Computed values

SnZrSe4 (I-4, #82), (001)-plane biaxial strain: +2% by GLLB-SC => me* 0.64 m₀
Li8SiGeO8 (Amm2, #38), uniaxially strained by +1.6% along [010], zero transverse strain by DFT-PBE => me* 0.63 m₀
M'-YTaO4 (P2/c, #13), (100)-plane biaxial strain: +0.5% by TPSS => me* 1.72 m₀
TiO2 (P3221, #154), cell parameters taken from SnO2 by DFT-r2SCAN => me* 1.67 m₀ [measured: unstrained TiO2 (anatase, I41/amd): electron mass = 1 m_e (smallest effective mass, slightly oxygen-deficient)]
Cs2LiBiCl6 (P4/mmm, #123) by DFT (LDA) => me* 0.20 m₀
19H-SiC, [0001] axis strained uniaxially by +4.5% by GFN1-xTB (tight binding) => me* 0.62 m₀ [measured: unstrained SiC (α, wurtzite, P63mc): electron mass = 0.6 m_e]
SnSi2Ge3 (Imm2, #44) by DFT-PBEsol (remark: doubtful: the gap is so narrow that the bands may be inverted) => me* 0.26 m₀
SnPtS4, sheet by DFT (LDA) => me* 0.48 m₀
MoSSe (P-6m2, #187) by DFT-r2SCAN => me* 0.64 m₀
Ge2Bi2STe4 (R3m) by rev-vdW-DF2 => me* 0.20 m₀
ScAlBN3 (P3m1) by AM05 (remark: doubtful) => me* 2.31 m₀
Cs4InNbBr12 (R-3m), +0.8% uniaxial strain along [11-20] by DFT-PBEsol (remark: doubtful) => me* 2.46 m₀